Calculations on the gas-phase dissociative ionization e⁻ + HfF4(CO) → HfF4⁺ + CO + 2 e⁻ with r²SCAN-D4//ωB97X-D3(BJ) (remark: not checked against measurements) yield a minimum energy thermochemically required for the reaction at 0 K of 14.04 eV.

Calculations on the reaction HfOF$_2$(g) + e⁻ → HfF$_2$⁺(g) + O⁻(g) + e⁻ with CCSD(T)//ωB97X-D3(BJ) (remark: not checked against measurements) yield a minimum energy thermochemically required for the reaction at 0 K of 13.21 eV.

Calculations on the reaction MoOI$_2$(g) + e⁻ → MoI$_2$⁺(g) + O⁻(g) + e⁻ with CCSD(T)//ωB97X-D3(BJ) (remark: not checked against measurements; some of this molecule's thresholds have a large triples correction) yield a minimum energy thermochemically required for the reaction at 0 K of 13.39 eV.

Calculations on the gas-phase dissociative electron attachment e⁻ + GaMeI2 → GaMeI⁻ + I with CCSD(T)//ωB97X-D3(BJ) (remark: not checked against measurements) yield a minimum energy thermochemically required for the reaction at 0 K of 0.93 eV.

With ωB97M-V//ωB97X-D3(BJ), we obtain for the capture of a free electron by vapor-phase SnCl(OH)$_2$ with dissociation to SnCl(OH)⁻ + OH (remark: not checked against measurements) a minimum energy thermochemically required for the reaction at 0 K of 0.69 eV.

Calculations on the gas-phase dissociative electron attachment e⁻ + C5F10O → (CF3)2CFC(O)CF2 + F⁻ (parent molecule: perfluoro(3-methyl-2-butanone)) with PBE0-D3(BJ)//ωB97X-D3(BJ) (remark: not checked against measurements) yield a minimum energy thermochemically required for the reaction at 0 K of 1.32 eV.

Calculations on the gas-phase dissociative electron attachment e⁻ + AsHMe → AsMe + H⁻ with PBE0-D3(BJ)//ωB97X-D3(BJ) (remark: not checked against measurements) yield a minimum energy thermochemically required for the reaction at 0 K of 2.24 eV.

Calculations on the electron-induced loss of a singly charged fluorine cation from gas-phase WH$_2$F$_3$ leaving neutral WH$_2$F$_2$ and 2 free electrons with B2GP-PLYP-D3(BJ)//ωB97X-D3(BJ) (remark: not checked against measurements; a ground state's spin is unsure) yield a minimum energy thermochemically required for the reaction at 0 K of 22.13 eV.

With r²SCAN-D4//ωB97X-D3(BJ), we obtain for the gas-phase dissociative electron attachment e⁻ + BH2(NMe2) → BH2⁻ + NMe2 (remark: not checked against measurements; a ground state's spin is unsure) a minimum energy thermochemically required for the reaction at 0 K of 4.84 eV.

Calculations on the gas-phase dissociative electron attachment e⁻ + SiMe2(OiPr) → SiMe2 + OiPr⁻ with PBE0-D3(BJ)//ωB97X-D3(BJ) (remark: not checked against measurements) yield a minimum energy thermochemically required for the reaction at 0 K of 2.20 eV.

With B2GP-PLYP-D3(BJ)//ωB97X-D3(BJ), we obtain for the gas-phase dissociative electron attachment e⁻ + CuCp(PMe3) → CuCp⁻ + PMe3 (remark: not checked against measurements; a structure keeps a stray imaginary mode) a minimum energy thermochemically required for the reaction at 0 K of 1.64 eV.

With ωB97M-V//ωB97X-D3(BJ), we obtain for the gas-phase dissociative ionization e⁻ + SnH3I → SnH3⁺ + I + 2 e⁻ (remark: not checked against measurements) a minimum energy thermochemically required for the reaction at 0 K of 10.25 eV.